Simulation summary

* CsCl-type RuSi [Pm$\bar{3}$m, no. 221], uniaxial [001] strain of -3%: RPBE strain-induced change in total energy 16.12 meV per atom, longitudinal stress in uniaxial tension (+) or compression (−) -13.78 GPa
* PbSSnTe [Pmm2, no. 25], (001)-plane biaxial strain: +1.5%: MACE-MPA-0 (machine-learned potential) strain-induced change in total energy 2.930 meV per atom, mean in-plane normal stress in the tension-positive convention 0.977 GPa
* c-BN, (111)-plane biaxial strain: +3%, cell clamped out of plane: DFT-r2SCAN strain-induced change in total energy 32.83 meV per atom, mean in-plane normal stress in the tension-positive convention 28.38 GPa
* AuMn$_2$Zn [P4/mmm, no. 123], shear strain of +2.25% between the [001] and [110] directions: SevenNet-l3i5 (machine-learned potential) (remark: doubtful: it relaxed to a cell whose proportions differ from the given one's by over 8%) strain-induced change in total energy 1.145 meV per atom, τ 1.030 GPa